DFT results

Sn3S4 in C2/m / r2SCAN+rVV10 / shear modulus 21 GPa / Young's modulus 54 GPa
CoZn in P4/nmm, tetragonal / DFT (r2SCAN) / shear modulus 46 GPa / Young's modulus 124 GPa
BiPtRhIrO₆ in C2, monoclinic / DFT (r2SCAN) / shear modulus 46 GPa / Young's modulus 123 GPa
HP3-SiS₂ / DFT (r2SCAN) / shear modulus 22 GPa / Young's modulus 53 GPa
orthorhombic BiSbSe3 in Pnma / r2SCAN+rVV10 / shear modulus 15 GPa / Young's modulus 39 GPa
V₄N₃ in Pbam, orthorhombic / DFT (r2SCAN) / shear modulus 156 GPa / Young's modulus 388 GPa
La₂Pd₁₇ in R3̄m, rhombohedral / DFT (r2SCAN) / shear modulus 41 GPa / Young's modulus 113 GPa
Sr₂Ru₂O₇ in Fd3̄m, cubic / DFT (r2SCAN) / shear modulus 87 GPa / Young's modulus 221 GPa
cubic perovskite SrCrO₃ in Pm3̄m, cubic / DFT (r2SCAN) / shear modulus 113.7 GPa / Young's modulus 285 GPa
gray As in R-3m / r2SCAN+rVV10 / shear modulus 28 GPa / Young's modulus 70 GPa [observed: Young's modulus 75.8 GPa]
CsCuHfS3 in P21/m / DFT (r2SCAN) / shear modulus 24 GPa / Young's modulus 60 GPa
Ti4MoNi3 in Cmmm / DFT (r2SCAN) / shear modulus 51.1 GPa / Young's modulus 139 GPa
Y2Fe8Os3Be6 in R-3m / DFT (r2SCAN) / shear modulus 70 GPa / Young's modulus 181 GPa
NaY₃Fe₄Sn₁₂ in Pm3̄n, cubic / DFT (r2SCAN) / shear modulus 32 GPa / Young's modulus 81 GPa
Fe₂OsAl in P4/nmm, tetragonal / DFT (r2SCAN) / shear modulus 97 GPa / Young's modulus 249 GPa
Mn₆GeSi in P4/mmm, tetragonal / DFT (r2SCAN) / shear modulus 93 GPa / Young's modulus 228 GPa